{"compound": "rutile tin dioxide", "system": "F–vacancy pair moving on the O sublattice, path: the lowest for long-range travel, charge +3", "method": "PBEsol", "remark": "the pair may not be bound; a rival form or path lies close; not checked against measurements", "lowest principal value of the saddle's elastic dipole less the ground state's orientation average (positive if it expands the crystal) [eV]": -4.0, "middle principal value of the saddle's elastic dipole less the ground state's orientation average (positive if it expands the crystal) [eV]": 0.2, "highest principal value of the saddle's elastic dipole less the ground state's orientation average (positive if it expands the crystal) [eV]": 2.9}
{"compound": "non-crystalline Al2O3", "system": "one He atom", "method": "rev-vdW-DF2 on r2SCAN+rVV10 geometries", "remark": "not checked against measurements; a learned potential made the glass", "barrier to permeation (highest point of the easiest path through the glass, relative to the free gas, median over 5 cells) [eV]": 1.61, "barrier to diffusion (highest point of the easiest path through the glass, relative to the lowest site, median over 5 cells) [eV]": 1.44}
{"compound": "O vacancy near the interface of SiO2 on Si(001) under 1.5% biaxial tension", "system": "2.7 Å into a-SiO2 from interface 1, 2 Si neighbors, E_F = E_VBM(Si), O2 molecule reference", "method": "HSE06", "remark": "one site in one model; not checked against measurements", "formation energy (charge +1) [eV]": 8.63, "formation energy (charge 0) [eV]": 5.55}
{"compound": "Si4O5N2/Si(001)", "system": "Si atom (bonded to 2 O at 1.62 to 1.63 Å, 1 N at 1.72 Å and 1 S at 2.12 Å; bonded to the added S; 5.2 Å into the amorphous Si4O5N2 from the interface) at an N dangling bond (backed by two Si) with S in place of the N (charge 0; 4.8 Å into the amorphous Si4O5N2 from the interface) in a stack", "method": "r2SCAN ΔSCF on HSE06 geometries", "remark": "atoms' shifts narrowly missed their lab check; one small model of the interface; the frozen core made Si's shifts 12% too large in test molecules; includes this model's interface dipole", "core-level Si 2p binding-energy shift (relative to the mean line inside the Si without the defect) [eV]": 3.44}
{"compound": "Si-O acid hydrolysis of SiF3-OSi(NH2)3 (SiON cluster model) by H3O⁺(aq)", "system": "3 additional explicit water molecules, 1 M etchant, associative mechanism", "method": "LC-ωPBE-D3(BJ)/SMD//B3LYP-D4", "remark": "this method missed its lab check", "Gibbs energy of the reactant complex relative to the separated reactants (25 °C) [kJ/mol]": -3.1, "Gibbs energy of the first intermediate relative to the separated reactants (adduct, 25 °C) [kJ/mol]": -13.0, "Gibbs energy of the second intermediate relative to the separated reactants (adduct, 25 °C) [kJ/mol]": -30.6, "Gibbs energy of the third transition state relative to the separated reactants (H transfer, 25 °C) [kJ/mol]": -3.0, "Gibbs energy of the third intermediate relative to the separated reactants (adduct, 25 °C) [kJ/mol]": -1.4, "Gibbs energy of the fourth transition state relative to the separated reactants (Si-O breaks, 25 °C) [kJ/mol]": 4.5}
{"compound": "amorphous Ga2O3 (a-Ga2O3)", "system": "Ga atom (bonded to 4 O; to 5 O without the defect; 3.53 Å from the defect) at an O vacancy holding one H (charge -1; as H on metal; the missing O was bonded to 3 Ga; nearest metals Ga at 1.5 Å, Ga at 1.7 Å, Ga at 2.2 Å, Ga at 2.9 Å and Ga at 3.4 Å)", "method": "r²SCAN", "remark": "not checked against measurements; a learned potential made the glass; metals trap two of the electrons, and in HSE06 such forms are almost never as stable as charge +1; includes a lasting rearrangement of the glass; without the cell's charged background, about 0.2 eV higher per unit of positive charge; with the core hole its sign may differ", "initial-state Ga 1s binding-energy shift (relative to its element's mean in the defect-free film) [eV]": -0.39, "initial-state Ga 1s binding-energy shift (relative to the same atom without the defect) [eV]": -0.13}
{"compound": "gaseous InF2", "system": "name: indium difluoride", "method": "ωB97X-D3(BJ)", "zero-point energy [eV]": 0.079}
{"compound": "amorphous In-Ga oxide (In:Ga = 1:5)", "system": "In atom (bonded to 5 O at 2.05 to 2.32 Å), defect-free, quenched sample 1", "method": "r2SCAN with semicore states", "remark": "such values missed their lab check, which had only other elements; a learned potential made the glass", "quadrupole coupling C_Q of ¹¹⁵In [MHz]": -307}
{"compound": "second transition state in the aqueous cleavage of the Sn-O bond of Sn(OH)3-OZn(OH)(H2O)2 (a cluster model of an oxide of In, Ga, Zn or Sn, such as IGZO or ITO) by F⁻", "system": "3 further explicit waters, etchant at 1 mol/L, a path on which the metal first binds the new group; at this point: Sn-O breaks", "method": "ωB97M-V/SMD//B3LYP-D4", "Sn-O Wiberg bond order (bond to the leaving group)": 0.07, "intrinsic atomic orbital charge on the central Sn [e]": 1.98, "intrinsic atomic orbital charge on the leaving O [e]": -1.10}
{"compound": "mixed-dimer (2×4) reconstruction of otherwise bare InP(001)", "system": "reaction C2H5* → H* + C2H4(g) (β-hydride elimination; the group's β H atom goes to a surface P atom that is bonded to its site) at the two atoms of one dimer (In-C2H5 and bare P), surface cell area 2.77 nm²", "method": "transition-state theory on r2SCAN+rVV10", "remark": "not checked against measurements", "log10 of the rate constant of crossing the barrier in s⁻¹ (400 °C)": 6.2, "log10 of the rate constant of crossing the barrier in s⁻¹ (550 °C)": 7.3, "log10 of the rate constant of crossing the barrier in s⁻¹ (700 °C)": 8.1}
{"compound": "zinc-blende boron nitride", "system": "P replacing B, charge-neutral", "method": "PBEsol (partly with r2SCAN force constants) + T-matrix and Boltzmann transport", "remark": "the same calculation in r2SCAN missed its lab check; from a small supercell, whose images affect the defect strongly", "lattice thermal conductivity at 300 K (1e17 defects/cm³) [W/(m K)]": 866, "lattice thermal conductivity at 300 K (1e18 defects/cm³) [W/(m K)]": 846, "lattice thermal conductivity at 300 K (1e19 defects/cm³) [W/(m K)]": 705, "lattice thermal conductivity at 300 K (1e20 defects/cm³) [W/(m K)]": 365, "lattice thermal conductivity at 300 K (1e21 defects/cm³) [W/(m K)]": 138}
{"compound": "Hf-doped SrTiO3 perovskite (1 Hf replacing Ti per 8 f.u.)", "system": "stress-free, space group R3, pseudocubic axes a ≤ b ≤ c, single domain at 0 K and fixed strain", "method": "PBEsol", "remark": "the same calculation in r2SCAN+rVV10 missed its lab check; seems to include a switch that may be irreversible; the cell is polar, so this may be a frozen ferroelectric's response; omits the quantum motion that keeps real SrTiO3 non-polar", "permittivity between fields of ±1 MV/cm (along c)": 241, "polarization induced by 1 MV/cm (along c, in the stiffer sense) [μC/cm²]": 6.23, "energy density stored at 1 MV/cm (along c, in the stiffer sense) [J/cm³]": 2.87, "polarization induced by 1 MV/cm (along c, in the softer sense) [μC/cm²]": 36.22, "energy density stored at 1 MV/cm (along c, in the softer sense) [J/cm³]": 3.20}